- triclinic GePb2Si2C4Sn in P1, +1% uniaxial strain along [001], other dimensions held: HSE06 calculated VBM–CBM gap 1.1 eV